- Ho2Ir3Ga9 [Cmcm]: r2SCAN cell volume per atom 16.4 Å^3/atom
- Cd3BeS4 [P-43m]: HSE06 calculated direct band gap 2.80 eV, calculated electronic band gap Eg with SOC included 2.78 eV